First-principles data

BEEF-vdW gives SnCaSe2 [P4/mmm] (remark: doubtful: the cell and its end members may not have kept one structure) an energy of mixing from SnSe and CaSe in the Fm-3m structure of 12.95 meV/atom.